Calculated properties

## Cs2Pb2ClBr5 [Fmm2]
SevenNet-l3i5 (machine-learned potential) results
heat of formation: -1.44 eV atom⁻¹

## Na6CdBr8 [Fm-3m]
PBE+D3 results
heat of formation: -1.77 eV atom⁻¹

## Sn3SiO8 [Cmmm]
DFT-PBE results
heat of formation: -1.81 eV atom⁻¹

## CdHgZn2S4 [P3m1]
DFT-PBE results
heat of formation: -0.58 eV atom⁻¹

## CaAl2TiO6 [P4/mmm]
DFT-r2SCAN results
heat of formation: -2.94 eV atom⁻¹

## HfZrNbN3 [P3m1]
PET-OMat-S (machine-learned potential) results
heat of formation: -1.54 eV atom⁻¹

## AgCuSn [I4mm]
PET-OMAD-S (machine-learned potential) results
heat of formation: 0.07 eV atom⁻¹

## Sr4HgCdGe2 [R-3m]
DFT-PBEsol results
heat of formation: -0.53 eV atom⁻¹

## Ge2Sb4Se3Te5 [R3m]
DFT (LDA) results
remark: doubtful: it includes the strain energy of another functional's geometry
heat of formation: -0.13 eV atom⁻¹

## Mg3Al2O6 [R3m]
SevenNet-l3i5 (machine-learned potential) results
heat of formation: -2.74 eV atom⁻¹

## Ba2ZrTiO6 [Fm-3m]
DFT (LDA) results
remark: doubtful: it includes the strain energy of another functional's geometry
heat of formation: -3.57 eV atom⁻¹

## MoTeBr [F-43m]
DFT-PBE results
heat of formation: -0.33 eV atom⁻¹